{"formula": "Ag₅Hf", "sg": "P4/mmm, tetragonal", "case": "ε_biax = +2% in the (001) plane", "xc": "optB88-vdW", "volume per atom [Å3/atom]": 18.9}
{"formula": "Cd₂ClI₅Mn", "sg": "Cm, monoclinic", "xc": "rVV10", "remark": "without LO-TO splitting", "maximum zone-center phonon frequency (no LO-TO splitting) [cm-1]": 191}
{"formula": "CuFeZn₂", "sg": "P4/mmm, tetragonal", "xc": "PET-OMat-S (machine-learned potential)", "lowest optical-branch frequency at the BZ center (negative for an imaginary mode) [cm-1]": 112.4}
{"formula": "Ge₂O₆Zr", "sg": "P3̄1m, trigonal", "xc": "DFT-LDA", "volume per atom [Å3/atom]": 10.4}